{"formula": "substitutional Ge on the Cu site in amorphous Cu50Zr50", "case": "mean value over the sites sampled", "xc": "PBEsol on r²SCAN geometries", "remark": "the same calculation in r2SCAN missed its lab check; a learned potential made the glass; some hops end in hardly any well; only 2 sites gave a value; sites were chosen for an easy hop of the host's atom", "relative activation energy for vacancy hopping vs Cu (barrier difference less binding) [eV]": -0.17}